Calculated properties

LDA predicts that AlNi₂In [P6₃/mmc] (remark: doubtful: it includes the strain energy of another functional's geometry) has a formation enthalpy of -0.38 eV atom⁻¹.

HSE06 gives GaAl5N5Sb [P3m1] (remark: doubtful: it includes the strain energy of another functional's geometry) a formation enthalpy of -1.01 eV atom⁻¹.

r²SCAN predicts that Ti₅Pd [P4/mmm] has a formation enthalpy of -0.18 eV atom⁻¹.

SCAN gives Sc₂TeSe [P6₃/mmc] a formation enthalpy of -1.57 eV atom⁻¹.

r²SCAN+rVV10 gives Pd₂InF₈ [C2/m] a formation enthalpy of -1.88 eV atom⁻¹.

PET-MAD-S 1.6 (machine-learned potential) predicts that Ti₃Mo₂Pd [P4/mmm] has a formation enthalpy of -0.32 eV atom⁻¹.

SevenNet-l3i5 (machine-learned potential) gives K₂TlAsCl₆ [R3] a formation enthalpy of -1.31 eV atom⁻¹.

LDA gives La₂Au₄ZnCd₃ [C222] (remark: doubtful: it includes the strain energy of another functional's geometry) a formation enthalpy of -0.51 eV atom⁻¹.

BLYP predicts that CdSnAsSb [R3m] has a formation enthalpy of -0.12 eV atom⁻¹.

r²SCAN predicts that Ru₃PtAl₄ [Pmmm] has a formation enthalpy of -0.89 eV atom⁻¹.

LDA predicts that LiRh₂Al [Fm-3m] has a formation enthalpy of -0.66 eV atom⁻¹.

LDA gives TiMo₂Ga₉ [Fmmm] (remark: doubtful: it includes the strain energy of another functional's geometry) a formation enthalpy of -0.23 eV atom⁻¹.

r²SCAN gives TaNbBi₂ [Pmm2] a formation enthalpy of 0.40 eV atom⁻¹.

r²SCAN predicts that Pd₂AuZn₃ [P4/mmm] has a formation enthalpy of -0.46 eV atom⁻¹.

PBEsol predicts that HfZr2C3 [P3m1] has a formation enthalpy of -0.24 eV atom⁻¹.

SevenNet-0 (machine-learned potential) gives AcCuOTe [P4/nmm] a formation enthalpy of -1.88 eV atom⁻¹.